Computed values

[PBEsol on r2SCAN+rVV10 geometries] unsupported (-111) nanosheet comprising 6 cationic layers of m-HfO2 (P21/c), Hf-site Mg doping in the second metal layer, 1 Mg and 1 vacant O site per 44 Å² of film, uncapped (remark: not checked against measurements): solution energy (taking up rock-salt MgO and giving off monoclinic HfO2) = 1.682 eV per Mg, doping-induced change in the vacuum level difference (dopant-side surface minus opposite surface) = 0.16 eV